Calculated properties

YbSiBr<sub>6</sub> (space group P-1) was studied in r²SCAN+rVV10, where its volume equals 35.2 Å³ per atom. SnWO<sub>5</sub> (space group P2<sub>1</sub>/c) was studied in r²SCAN+rVV10, where its volume equals 12.0 Å³ per atom.